Within DFT (LDA), anatase TiO2 with 1 W for Ti and 2 N for O in 16 formula units (lowest arrangement found, stress-free) (remark: the same calculation in r2SCAN+rVV10 missed its lab check; these methods wrongly put other TiO2 phases below rutile) is found to have an energy difference ΔE relative to the rutile structure of -32.5 meV per formula unit.
Within HSE06 on r2SCAN+rVV10 geometries, a brookite TiO2 supercell of 16 formula units with 2 Ti replaced by In and 1 O removed (most stable arrangement identified, cell fully relaxed at 0 GPa) (remark: the same calculation in r2SCAN+rVV10 missed its lab check; the rutile cell can't hold a distortion that may lower it; these methods wrongly put other TiO2 phases below rutile; the brookite cell's phonons weren't tested) is found to have an energy difference ΔE relative to the rutile structure of -35.5 meV per formula unit.